compound & space group & case & method & result \\
\hline
In$_{3}$GaAl$_{2}$N$_{6}$(100) slab & C2 & 14.9 Å film & HSEsol & valence band maximum below the vacuum level 5.92 eV \\
Ba$_{3}$MgGe$_{2}$ & Ibam & - & DFT (PBEsol) & bulk modulus B$_{0}$ 26 GPa \\